Calculated properties

RPBE gives an isolated W adatom on Cu(111) covered with 0.25 ML of N (remark: not checked against measurements; the adatom is metastable, as it's lower once it enters or rearranges the surface; it may sink or react before it hops; the added element's arrangement is assumed) a hopping diffusion barrier in the easiest direction of 2.369 eV. DFT-PBEsol gives a lone Co atom adsorbed on Ti(0001) with both in-plane lattice constants expanded by 1.5% (remark: not checked against measurements; the adatom is metastable, as it's lower once it enters or rearranges the surface; functionals disagree on its spin) a hopping diffusion barrier in the easiest direction of 0.271 eV and a barrier for exchange with a surface atom of 0.829 eV. r2SCAN+rVV10 predicts that a lone Al atom adsorbed on Ir(111) with both in-plane lattice constants expanded by 1.5% (remark: not checked against measurements; the program warned about an electronic state) has a hopping diffusion barrier in the easiest direction of 0.313 eV. HSE06//r2SCAN+rVV10 predicts that the Zn adatom on single-layer 1T-SnS$_2$ (remark: the same calculation in r2SCAN+rVV10 missed its lab check on barriers) has a hopping diffusion barrier in the easiest direction of 1.066 eV. r2SCAN+rVV10 predicts that a single Mg adatom on clean TiN(100) (remark: this method missed its lab check on barriers; the program warned about an electronic state) has a hopping diffusion barrier in the easiest direction of 0.329 eV. r2SCAN+rVV10 predicts that a single Co adatom on Ru(0001) with Ti in a quarter of its top layer (remark: not checked against measurements; the added element's arrangement is assumed) has a hopping diffusion barrier in the easiest direction of 0.646 eV. RPBE gives a single Cl adatom on Mo(211) (remark: the same calculation in r2SCAN+rVV10 missed its lab check on barriers) a hopping diffusion barrier in the easiest direction of 0.381 eV and a hopping diffusion barrier in the second easiest direction of 0.748 eV. RPBE predicts that an individual Si atom on the (0001) surface of Zn (remark: the same calculation in r2SCAN+rVV10 missed its lab check on barriers) has a hopping diffusion barrier in the easiest direction of 0.119 eV.